First-principles data

crystal	space group	case	measured	functional	remark	result
Au₃PdZr₂	P4mm	-	-	MACE-MPA-0 (machine-learned potential)	-	elastic constant C44 64.42 GPa; Poisson's ratio (Voigt–Reuss–Hill average) 0.360
Fe3PdNi12	P4/mmm	-	-	PET-OMat-S (machine-learned potential)	-	elastic constant C44 124.9 GPa; Poisson's ratio (Voigt–Reuss–Hill average) 0.283; polycrystalline P-wave velocity 5.766 km/s; S-wave velocity of the polycrystalline material 3.170 km/s; ΘD (elastic) 469.5 K
H₂MgF₄	C2/m	-	-	r²SCAN-L	doubtful: it includes the strain energy of another functional's geometry	formation energy -2.38 eV per atom
AgCo₃Fe	Cmcm	on the lattice of FePd3Ag	-	HSE06	-	near-Fermi-level density of states (DOS, window half-width ≈ 0.2 eV) 0.300 states/eV per atom; degree of spin polarisation around EF -26.00 %; largest local spin magnetic moment μ_spin 3.447 μ_B
CdNa₂SiSe₄	I-42m	-	-	r2SCAN	-	mean atomic volume 27.9 A^3/atom
SrMnCl4	P2/m	-	-	MGGAC	doubtful	electron band mass 1.45 m_e
C₁₂H₄P₂Se₂	P-1	at 6 GPa	-	HSE06+D3	-	maximum first-shell bond length around carbon 1.545 Å; relative change in volume ΔV/V0 -26.72 %
K₂N₂Cl	C2/m	+0.75% uniaxial strain along [100]	-	r2SCAN	-	maximum first-shell bond length around potassium 3.133 Å; average Poisson strain -0.228 %
CoCr2Se4	C2/m	+3% biaxial strain in the (001) plane, other dimensions held	-	LDA	-	net magnetization 0.97 μB/atom
NiCo₃Zr₄Si₄	Pm	+0.75% shear strain between [010] and [001]	-	vdW-DF-cx	-	near-Fermi-level density of states (DOS, window half-width ≈ 0.4 eV) 0.698 states/eV per atom
Ga₃In₂P₄Sb	Cm	-1.2% uniaxial strain along [010]	-	PET-OMat-S (machine-learned potential)	-	E_strain 1.056 meV per atom; uniaxial stress σ (positive in tension) -1.139 GPa
CuSrTeO₆	P312	-	-	r2SCAN	-	mean atomic volume 13.6 A^3/atom
BaCu2AlS4	I-42m	-	-	r2SCAN	-	density ρ 4.154 g/cm^3; average nearest-neighbor distance 2.393 Å; unit-cell edge length a 6.395 Å; cell parameter along the c axis 8.205 Å; ⟨d⟩ from the Al site to its 4 NNs 2.253 Å
SnMgNa₂S₄	I-42m	-	-	PBEsol	-	G_VRH 12.07 GPa; Hill Young's modulus EH 32.19 GPa; elastic constant C11 44.05 GPa; elastic constant C12 28.79 GPa; elastic constant C13 10.22 GPa
Zr2InTe4	P2/m	-	-	r2SCAN	-	unit-cell edge length a 6.966 Å; b-axis length 4.017 Å; cell parameter along the c axis 8.532 Å; density ρ 5.619 g/cm^3; average nearest-neighbor distance 2.984 Å; cell angle beta (conventional cell) 91.14 degrees
AlCoMg₂	P6₃/mmc	on the lattice of Mg2PtAl	-	HISS	-	near-Fermi-level density of states (DOS, window half-width ≈ 0.2 eV) 0.556 states/eV per atom; G_VRH 23.54 GPa; Hill Young's modulus EH 61.84 GPa; elastic constant C11 92.98 GPa; elastic constant C12 53.10 GPa; elastic constant C13 42.33 GPa
AlGaPAs	P3m1	+3% biaxial strain in the (0001) plane	-	WC	-	mean atomic volume 22.9 A^3/atom
NbLaB₄	P6/mmm	-	-	PBEsol	-	mean atomic volume 10.9 A^3/atom
thortveitite-type indium germanate	-	+4.5% shear strain between [001] and [010]	unstrained In2Ge2O7 (C2/m): band gap = 4.43 eV	r²SCAN+D3(BJ)	-	calculated VBM–CBM gap 2.67 eV
PtSnS₄	P3m1	-	-	PET-OMAD-S+D3(BJ) (machine-learned potential)	doubtful: it relaxed to a cell whose proportions differ from the given one's by over 8%; without LO-TO splitting	highest optical phonon frequency at Γ 350 cm-1
CoNi₄Sc	F-43m	-	-	SevenNet-l3i5 (machine-learned potential)	-	lowest zone-centre optic mode frequency (negative when imaginary) 96.54 cm-1
Ni₁₂Fe₃Mn	P4/mmm	-	-	r2SCAN	-	net magnetization 1.35 μB/atom
Fe₅CuSe₈	F-43m	-	-	AM05	doubtful	calculated VBM–CBM gap 0.00 eV
NpNa₅O₆	C2/m	+2.25% biaxial strain in the (100) plane	-	HSE06	-	calculated minimum direct band gap 3.286 eV